Ga4AlP3As2 (R3m), (11-20) surface, 3.9 Å film by PBEsol -> surface energy 0.65 J/m²
hexagonal Zn2RuSi(10-10) slab (P6_3/mmc), t_film = 6.9 Å by BEEF-vdW (remark: doubtful: it includes the strain energy of another functional's geometry) -> surface energy 1.70 J/m²
NaCuClI (P3m1), S substituting for I, 1 in 9 by r2SCAN -> lattice parameter a 4.305 Å, unit-cell edge length c 6.977 Å, ⟨dNN⟩ (dopant site, 3-fold coordination) 2.211 Å, ΔV_atom/V_atom -2.533 %
rhombohedral LaK2RbBr6 (R3), neutral interstitial potassium, calculated in a cell of 40 atoms by r2SCAN -> net μ_spin per cell 1 μB, largest atomic spin magnetic moment 0.312 μB
orthorhombic AlRhIrTi (Imm2) by r2SCAN -> lattice parameter a 4.121 Å, unit-cell parameter b 4.123 Å, unit-cell edge length c 6.653 Å, density 10.87 g/cc, mean nearest-neighbor separation 2.648 Å, Ir–neighbour distance averaged over the 12 closest atoms 2.737 Å
tetragonal Al8NiY2 (P4/mmm), neutral interstitial aluminum, calculated in a cell of 33 atoms by LDA -> average DOS within approximately ±0.4 eV of the Fermi level 0.382 states/eV per atom
CdIn2Se4 (I-42m), neutral In-on-Cd antisite, 28-atom cell, from the pure elements by PBEsol -> E_form 0.72 eV
rhombohedral ZnMg5 (R32), aluminum incorporated on the zinc sublattice, sublattice concentration 1/8 by SCAN+rVV10 -> average DOS within approximately ±0.4 eV of the Fermi level 0.325 states/eV per atom
monoclinic K3Cs3H4F2 (C2) by r2SCAN+D3(BJ)-ATM+SOC -> volume per atom 25.3 Å³ per atom
orthorhombic CdRb2FCl3 (Immm) by r2SCAN -> computed direct gap Eg,dir 4.480 eV
monoclinic CdPbBr2I2 (C2/m), 2D form, number of layers: 1 by HSE06+BSE -> Eb (lowest direct exciton) 1.327 eV, energy of the first bright exciton 2.952 eV
orthorhombic CuY2O4(110) slab (Cmce), t_film = 9.8 Å by HISS -> CBM depth below vacuum 4.57 eV
cubic In2Y6C (Fm-3m), phosphorus incorporated on the carbon sublattice, sublattice concentration 1/4 by MS1 (remark: doubtful: it includes the strain energy of another functional's geometry) -> energy of substitution -0.66 eV
rhombohedral Nb2CSb (R-3m), neutral vacancy on the niobium sublattice, calculated in a cell of 28 atoms by PBEsol -> average DOS within approximately ±0.4 eV of the Fermi level 0.600 states/eV per atom
Ba2TiMoO6 (Fm-3m), neutral Mo vacancy, 40-atom cell, from the pure elements by HSE06 (remark: doubtful: it includes the strain energy of another functional's geometry) -> E_form 1.92 eV
Zn2LaMg2, film, in (100) orientation,, ca. 9 Å thick, in the ordered crystal's own setting, outermost La sites occupied by Ce by r2SCAN (remark: doubtful: the cell isn't fully relaxed) -> work function 3.37 eV